## first transition state for NH<sub>3</sub>-assisted hydrolysis of the Si–Ge bond in Si(GeH<sub>3</sub>)<sub>3</sub>-GeH<sub>3</sub> (SiGe cluster model) in aqueous solution, 3 further explicit waters, etchant at 1 mol/L, associative path; at this point: Si-O forms and H transfer
B3LYP-D4/C-PCM results
Si-Ge distance (bond to the leaving group): 2.390 Å
magnitude of the imaginary frequency: 130 cm-1
Si-O distance (forming bond): 2.245 Å
angle between the forming bond and the bond to the leaving group: 84 degrees

## TS-2 of aqueous HF<sub>2</sub>⁻ attack, with NH<sub>4</sub>⁺, cleaving the Si–Ge bond in SiH(GeH<sub>3</sub>)(OH)-GeH<sub>3</sub>, a SiGe cluster model, 3 further explicit waters, etchant at 1 mol/L, its parts already together, associative path; at this point: Si-Ge breaks
B3LYP-D4/C-PCM results
Si-Ge distance (bond to the leaving group): 3.146 Å
magnitude of the imaginary frequency: 74 cm-1

## third saddle point along the neutral hydrolysis path of the Si-Ge bond of Si(OH)<sub>3</sub>-Ge(GeH<sub>3</sub>)<sub>3</sub> (cluster model for SiGe) in water, 3 further explicit waters, in pure water, associative path; at this point: H transfer
B3LYP-D4/C-PCM results
Si-Ge distance (bond to the leaving group): 4.091 Å
magnitude of the imaginary frequency: 63 cm-1

## second intermediate (Int2) for OH⁻ attack on Si(OH)F<sub>2</sub>-GeH<sub>3</sub> (a cluster representing SiGe) leading to Si–Ge bond rupture in water, 3 further explicit waters, etchant at 1 mol/L, associative path; at this point: with the bond broken and a new group on the center
B3LYP-D4/C-PCM results
Si-Ge distance (bond to the leaving group): 4.200 Å

## second TS in the Si-Ge bond-breaking reaction of the SiGe model cluster Si(GeH<sub>3</sub>)(OH)<sub>2</sub>-GeH<sub>3</sub> with HF<sub>2</sub>⁻(aq), 2 further explicit waters, etchant at 1 mol/L, associative path; at this point: Si-Ge breaks
B3LYP-D4/C-PCM results
Si-Ge distance (bond to the leaving group): 3.152 Å
magnitude of the imaginary frequency: 57 cm-1

## second intermediate in the aqueous oxidation of the Si-Ge bond of SiF3-Ge(SiH3)3 (a cluster model of SiGe) by peracetic acid, 3 further explicit waters, etchant at 1 mol/L, multistep oxidation; at this point: adduct
B3LYP-D4/C-PCM results
Si-Ge distance (bond to the leaving group): 2.429 Å

## 3rd TS for Si-Ge cleavage with OH⁻(aq) as the etching species and the SiH<sub>2</sub>(GeH<sub>3</sub>)-GeH<sub>3</sub> cluster standing in for SiGe, 1 further explicit water, etchant at 1 mol/L, associative path; at this point: H transfer
B3LYP-D4/C-PCM results
Si-Ge distance (bond to the leaving group): 4.103 Å
magnitude of the imaginary frequency: 1378 cm-1

## aqueous species Si(OH)F<sub>2</sub>–GeH<sub>3</sub>, reactant, before attack at the bond written as a dash
B3LYP-D4/C-PCM results
Si-Ge distance (bond to the leaving group): 2.372 Å